Task: estimate the LDA result for CuLi (Pm-3m, no. 221) (on the lattice of PdLi).
Answer: electronic density of states near the Fermi level (within about 0.2 eV) 0.303 states/eV per atom and mean Fermi velocity ⟨vF⟩ 9.050 10⁵ m/s

Q: What does r2SCAN give for GaSb3STe5 (R3m, no. 160) (at 4 GPa)?
A: The electronic density of states near the Fermi level (within about 0.2 eV) is 0.134 states/eV per atom.

Q: What does LDA give for TaZr2CN2 (Imm2, no. 44)?
A: The electronic density of states near the Fermi level (within about 0.2 eV) is 0.312 states/eV per atom.

Task: estimate the r2SCAN result for La2CCl (R-3m, no. 166).
Answer: electronic density of states near the Fermi level (within about 0.2 eV) 0.400 states/eV per atom, mean Fermi velocity ⟨vF⟩ 4.845 10⁵ m/s, ħω_p (directional average) 3.504 eV, Drude plasma frequency for light polarized in the basal plane 4.106 eV, Drude ħω_p (c-axis component) 1.769 eV and ρ0λ averaged over transport directions 21.46 10⁻¹⁶ Ω m²

Q: What does r2SCAN+D3(BJ)-ATM give for Ti5VAu2 (P-4m2, no. 115)?
A: The electronic density of states near the Fermi level (within about 0.2 eV) is 0.752 states/eV per atom.

Task: estimate the HSE06 result for BaIn2 (Imma, no. 74) (-1.5% biaxial strain in the (001) plane).
Answer: electronic density of states near the Fermi level (within about 0.2 eV) 0.168 states/eV per atom, strain energy 3.020 meV/atom and half-trace of the in-plane stress tensor (compression negative) -1.029 GPa

Task: estimate the HISS result for HfWGa (Imma, no. 74).
Answer: electronic density of states near the Fermi level (within about 0.2 eV) 0.528 states/eV per atom

Q: What does LDA give for La2PtAu (R3m)?
A: The electronic density of states near the Fermi level (within about 0.2 eV) is 0.618 states/eV per atom and the mean Fermi velocity ⟨vF⟩ is 3.456 10⁵ m/s.

Q: What does r2SCAN+rVV10 give for W2Al (I4/mcm)?
A: The electronic density of states near the Fermi level (within about 0.2 eV) is 0.501 states/eV per atom.

Task: estimate the PBEsol result for MnP-type PdSi (Pnma, no. 62) (-1% biaxial strain in the (001) plane).
Answer: electronic density of states near the Fermi level (within about 0.2 eV) 0.275 states/eV per atom, strain energy 2.098 meV/atom and half-trace of the in-plane stress tensor (compression negative) -2.320 GPa

Q: What does HSE06 give for ZrNiGe2 (P4/nmm, no. 129)?
A: The electronic density of states near the Fermi level (within about 0.2 eV) is 0.418 states/eV per atom, the G_VRH is 70.87 GPa, the isotropic Young's modulus in the Voigt–Reuss–Hill (VRH) scheme is 179.3 GPa, the stiffness matrix element C11 is 205.9 GPa, the stiffness matrix element C12 is 58.76 GPa and the stiffness matrix element C13 is 107.8 GPa.

Task: estimate the r2SCAN result for Zr2CO (R-3m) (+1% uniaxial strain along [0001], other dimensions held).
Answer: electronic density of states near the Fermi level (within about 0.2 eV) 0.286 states/eV per atom, mean Fermi velocity ⟨vF⟩ 6.594 10⁵ m/s, ħω_p (directional average) 5.742 eV, Drude plasma frequency for light polarized in the basal plane 6.607 eV, Drude ħω_p (c-axis component) 3.405 eV and ρ0λ averaged over transport directions 12.55 10⁻¹⁶ Ω m²